Formula & Case & Method & κ_Eck at 100 °C for the highest-lying TS & κ_Eck at 200 °C for the highest-lying TS & κ_Eck at 300 °C for the highest-lying TS & κ_Eck at 400 °C for the highest-lying TS \\
\hline
gas-phase protolysis Cu(P(CH3)3)Cp + HI → Cu(P(CH3)3)I + CpH & - & ωB97M-V//ωB97X-D3(BJ) & 1 & 1 & 1 & 1 \\
oxidative addition of H₂S to Rh(acac)(CO) to form RhH(acac)(SH)(CO) in the gas phase & acac: acetylacetonate & ωB97M-V//ωB97X-D3(BJ) & 1 & 1 & 1 & 1 \\
vapor-phase oxidative addition (OA) step IrCl₃ + CH₃OH → IrH(CH₃O)Cl₃ & - & ωB97M-V//ωB97X-D3(BJ) & 4 & 2.3 & 1.7 & 1.5 \\
gas-phase conversion of Mo(NH₂)Cl₄ to Mo(NH₂)₂Cl₃ via protonolysis by NH₃ with release of HCl & - & ωB97M-V//ωB97X-D3(BJ) & 1 & 1 & 1 & 1 \\